Calculated properties

cubic diamond (C), substitutional Zn dopant (Zn_{C}), net charge -2 e
functional: r2SCAN + T-matrix
remark: not checked against measurements
resonant frequency of phonon–defect scattering: 8.0 THz

sapphire (Al2O3), F at an interstitial site (F_{i}), net charge -1 e
functional: r2SCAN + T-matrix
remark: not checked against measurements; the defect's scattering is probably a little low; a weak resonance can come from the cell's size
resonant frequency of phonon–defect scattering: 5.4 THz

4H-SiC, C-site Mo (Mo_{C}), 4H polytype, C(h) site, neutral, Mo relaxed off-site into an interstitial-vacancy-like configuration
functional: r2SCAN + T-matrix
remark: not checked against measurements
resonant frequency of phonon–defect scattering: 5.1 THz

InP, In-site Au (Au_{In}), net charge -2 e
functional: r2SCAN + T-matrix
remark: not checked against measurements; the defect's scattering is probably a little low; a weak resonance can come from the cell's size
resonant frequency of phonon–defect scattering: 1.2 THz

GaN, Ga-site Pb (Pb_{Ga}), net charge +1 e
functional: PBEsol (partly with r2SCAN force constants) + T-matrix
remark: not checked against measurements; the defect's scattering is probably a little low; a weak resonance can come from the cell's size; from a small supercell, whose images affect the defect strongly
resonant frequency of phonon–defect scattering: 2.7 THz

zinc-blende GeSi, Si-site Sb (Sb_{Si}), ordered structure, +1 charge state
functional: PBEsol (partly with r2SCAN force constants) + T-matrix
remark: not checked against measurements; the real, disordered material conducts heat much less well
resonant frequency of phonon–defect scattering: 2.0 THz